Simulation summary

formula & case & theory & remark & indium-115 quadrupolar coupling C_Q [MHz] \\
\hline
low-density a-InGaZnO4 model with ρ = 5.24 g·cm⁻³ & In atom (bonded to 4 O; to 5 O without the defect; 2.44 Å from the defect) at an O vacancy holding two H (charge 0; as two H on metals; the missing O was bonded to 2 In and 1 Ga; nearest metals Ga at 1.8 Å, In at 2.3 Å, In at 2.4 Å, Ga at 3.2 Å and Ga at 3.4 Å) & LAK on r2SCAN geometries & such values missed their lab check, which had only other elements; a learned potential made the glass & 321 \\